Q: What does r²SCAN+rVV10 give for GaGeS (R-3m, rhombohedral) (T = 300 K)?
A: The phonon thermal conductivity along the a axis is 22 W/mK, the b-axis lattice thermal conductivity is 22 W/mK and the lattice thermal conductivity along the c axis is 2.8 W/mK.